## CaCuSn (No. 129)
SevenNet-l3i5 (machine-learned potential) results
volume: 24.0 Å³/atom